Simulation summary

HSE run on Ta₅AlSi₂ (space group I4/mcm, #140), Hᵢ⁰ defect, cell size N_atoms = 32 finished: density of states within about 0.4 eV of the Fermi level = 0.215 states/eV per atom
HSEsol run on CaFe₂SiP (space group I4mm, #107), Vac(Si)⁰ defect, cell size N_atoms = 25 (remark: doubtful: the cells may be in different spin or electronic states, so their differences needn't come from the stated change) finished: density of states within about 0.4 eV of the Fermi level = 0.237 states/eV per atom, net spin moment of the cell = 26.1 μB
HSE run on Pt₂Pd₃ (space group I4/mmm, #139) finished: density of states within about 0.4 eV of the Fermi level = 1.208 states/eV per atom
v2-sregTM run on 2H-NbSe2 (space group P63/mmc) finished: density of states within about 0.4 eV of the Fermi level = 0.727 states/eV per atom
r²SCAN run on HfZrCN (space group P3m1, #156), Ta(Hf) defect (next to 6 C), 1 out of 8 finished: density of states within about 0.4 eV of the Fermi level = 0.253 states/eV per atom
GGA-PBEsol run on CrTiVSe4 (space group P1) (remark: doubtful: it relaxed to a cell whose proportions differ from the given one's by over 8%) finished: density of states within about 0.4 eV of the Fermi level = 0.637 states/eV per atom, spin polarisation near the Fermi level = 8.17 %, largest spin moment on one atom = 2.062 μB
HSE run on Ca₄Au₃Sb (space group I4/mmm, #139), Vac(Ca)⁰ defect, cell size N_atoms = 32 finished: density of states within about 0.4 eV of the Fermi level = 0.318 states/eV per atom
TM run on MgY2Rh4P3 (space group C222) finished: density of states within about 0.4 eV of the Fermi level = 0.446 states/eV per atom
OFR2 run on LaPtGaN (space group P4/nmm), neutral Ga-on-Pt antisite, 32-atom cell finished: density of states within about 0.4 eV of the Fermi level = 0.337 states/eV per atom
r2SCAN+SOC run on HfTi₂Mo₉ (space group Immm, #71) finished: density of states within about 0.4 eV of the Fermi level = 0.658 states/eV per atom, energy of mixing from TiMo3 and HfMo3 in the Immm structure = 4.912 meV/atom
LDA run on SrCaInN (space group Cmcm, #63) finished: density of states within about 0.4 eV of the Fermi level = 0.338 states/eV per atom
r2SCAN+D3(BJ) run on Ta₂TiSi₃C₆ (space group P3m1, #156) finished: density of states within about 0.4 eV of the Fermi level = 0.288 states/eV per atom
HSE run on Y₃C (space group Immm, #71) finished: density of states within about 0.4 eV of the Fermi level = 0.813 states/eV per atom, shear modulus (Hill average) = 39.46 GPa, Young's modulus (Hill average) = 96.60 GPa, Poisson's ratio (Hill average) = 0.224, longitudinal speed of sound in a polycrystal = 4.975 km/s, transverse speed of sound in a polycrystal = 2.966 km/s
rVV10 run on ZrPt₂Se₃Te₃ (space group Cm, #8) finished: density of states within about 0.4 eV of the Fermi level = 0.331 states/eV per atom
OFR2 run on V₂HfTa₂C₅ (space group R3m, #160), Si(C) defect (next to 3 Hf and 3 Ta), 1 out of 20 finished: density of states within about 0.4 eV of the Fermi level = 0.365 states/eV per atom
HSE12s run on Sc5Se4S (space group Immm), neutral Sc vacancy (site 3 of 3), 30-atom cell finished: density of states within about 0.4 eV of the Fermi level = 0.454 states/eV per atom